{"compound": "a-In–Ga–Zn–O with cation ratio In:Ga:Zn = 5:1:3", "system": "Zn atom (bonded to 4 O at 1.91 to 2.07 Å), quenched, defect-free, sample ID 1", "method": "LAK on r2SCAN geometries", "remark": "such values missed their lab check; a learned potential made the glass", "⁶⁷Zn quadrupolar coupling constant C_Q [MHz]": -23.3}
{"compound": "amorphous InGaZnO4", "system": "Zn atom (bonded to 4 O at 1.93 to 2.03 Å) (the higher in coupling of 2 such), quenched, defect-free, sample ID 8", "method": "r2SCAN with semicore states", "remark": "such values missed their lab check; a learned potential made the glass", "⁶⁷Zn quadrupolar coupling constant C_Q [MHz]": 17.6}
{"compound": "amorphous In-Ga-Zn oxide (In:Ga:Zn = 1:3:2)", "system": "Zn atom (bonded to 4 O; 3.69 Å from the defect) at an O vacancy (charge 0; the missing O was bonded to 1 Ga and 3 Zn; nearest metals Zn at 1.4 Å, Ga at 1.6 Å, Zn at 2.0 Å, Zn at 2.0 Å and Ga at 3.1 Å)", "method": "r²SCAN", "remark": "such values missed their lab check; a learned potential made the glass", "⁶⁷Zn quadrupolar coupling constant C_Q [MHz]": -19.3, "electric field gradient asymmetry parameter": 0.30}
{"compound": "amorphous In-Ga-Zn oxide (In:Ga:Zn = 4:2:3)", "system": "Zn atom (bonded to 4 O at 1.86 to 2.02 Å), defect-free, quenched sample 2", "method": "r2SCAN with semicore states", "remark": "such values missed their lab check; a learned potential made the glass", "⁶⁷Zn quadrupolar coupling constant C_Q [MHz]": -27.7}